Simulation summary

Compound & System & Theory & Remark & Uncorrected E$_{form}$ of the added H (reference H$_2$, 0 K) [eV] \\
\hline
short-circuited Mo(110)/Pca2_1-Hf$_{0.5}$Zr$_{0.5}$O$_2$(001)/Mo(110) heterostructure & 8 cation planes thick, ordered alloy, bcc Mo strained to fit the film, abrupt single-domain model, polarization counted from cubic fluorite, polarized from bottom to top, with one added H atom in the bottom electrode, one per 79 Å², neutral cell & LDA on r2SCAN+rVV10 geometries & not checked against measurements & -0.34 \\